Simulation summary

* Au₆Ag₅Cu (space group Immm), neutral native Au interstitial, relative to the pure elements, supercell of 36 atoms: r²SCAN E_f 2.3 eV
* RuPt (space group R-3m), neutral Pt-on-Ru antisite, 32-atom cell, Pt-rich: PET-OMat-S (machine-learned potential) E_f -0.2 eV
* WRuCo₂ (space group P4/mmm), neutral Ru vacancy, relative to the pure elements, supercell of 32 atoms: SevenNet-0 (machine-learned potential) E_f 2.0 eV
* YCu3O4 (space group Pm-3n), neutral O vacancy, 32-atom cell, from the pure elements: PBEsol E_f 2.5 eV
* TiV₂Si₆ (space group C222), neutral Si vacancy (next to 5 Si, 3 Ti and 2 V), relative to the pure elements, supercell of 36 atoms: PET-MAD-S 1.6 (machine-learned potential) E_f 2.0 eV
* Nb13W3 (space group Amm2), neutral Nb vacancy (site 7 of 7), 32-atom cell, Nb-rich: PET-OMAD-S (machine-learned potential) E_f 2.8 eV
* VHf₂NbO₈ (space group Cmm2), neutral Hf vacancy (site 2 of 2), relative to the pure elements, supercell of 24 atoms: r²SCAN (remark: doubtful: it includes the strain energy of another functional's geometry) E_f 8.9 eV
* V5Mo (space group P-3m1), neutral V-on-Mo antisite, 36-atom cell, V-rich: r2SCAN+SOC (remark: doubtful: it includes the strain energy of another functional's geometry) E_f 0.0 eV
* Hf4Ta2Al3C3 (space group C2/c), neutral Hf vacancy (site 1 of 2), 24-atom cell, from the pure elements: r2SCAN+SOC (remark: doubtful: it includes the strain energy of another functional's geometry) E_f 4.9 eV
* Cu7Al (space group Fm-3m), neutral Cu vacancy (next to 2 Al and 10 Cu), 32-atom cell, Cu-rich: HSE06 (remark: doubtful: it includes the strain energy of another functional's geometry) E_f 1.1 eV
* HfNb₂VN₄ (space group P3m1), neutral N vacancy (next to 3 Hf, 1 N and 3 V), relative to the pure elements, supercell of 32 atoms: SCAN (remark: doubtful: it includes the strain energy of another functional's geometry) E_f 2.9 eV
* HSbS₂ (space group P-1), neutral S vacancy (next to 1 Sb), relative to the pure elements, supercell of 32 atoms: r²SCAN (remark: doubtful: it includes the strain energy of another functional's geometry) E_f 1.3 eV
* Fe₃CoNi₈ (space group Cmmm), neutral Fe vacancy (next to 1 Co and 11 Ni), relative to the pure elements, supercell of 24 atoms: r²SCAN E_f 2.2 eV
* BaPtZn₃ (space group I4mm), neutral Zn vacancy (5-fold site), relative to the pure elements, supercell of 25 atoms: r²SCAN E_f 0.3 eV
* Mg₄Au₂Zn (space group R-3m), neutral Au vacancy, relative to the pure elements, supercell of 28 atoms: HSE06 (remark: doubtful: it includes the strain energy of another functional's geometry) E_f 2.0 eV
* SnSi₁₁ (space group P31m), neutral O at an interstitial site, Si-rich environment, 36 atoms per supercell: HSE06 (remark: doubtful: it includes the strain energy of another functional's geometry) E_f -2.7 eV